First-principles data

atomic Cl adsorbed on Si-terminated C54-TiSi2(111) precovered with 13.2 Si per nm² (1.36 nm² cell) was studied in rev-vdW-DF2 (remark: the surface itself rearranges; an adsorbed state may be short-lived; the search may have missed a lower arrangement of the layer), where its shortest interfacial Cl–Si bond, adsorbate Cl to surface Si equals 2.10 Å.

Within r2SCAN+rVV10, atomic Cl adsorbed on bare β-Si3N4(10-10) (coverage 0.76 per nm²) is found to have a closest bonding distance of adsorbate Cl to surface Si of 2.04 Å.

Within rev-vdW-DF2, AlMe2Cl adsorbed on bare CoSi2(111), ending in a Si-Co-Si trilayer (coverage 0.91 per nm², intact) (remark: at best metastable, as a reacted form is lower in r2SCAN+rVV10) is found to have a closest bonding distance of adsorbate Cl to surface Si of 2.24 Å.

atomic Cl adsorbed on bare Si0.5Ge0.5(100), with buckled dimers (p(2×2)) (at an adsorbate coverage of 0.82 per square nanometre) was studied in r2SCAN+rVV10 (remark: one random arrangement of the alloy), where its closest bonding distance of adsorbate Cl to surface Si equals 2.08 Å.